DFT results

r2SCAN and r2SCAN+rVV10 run on Mo2ZrO8 (C2/m) finished: static dielectric constant = 17.1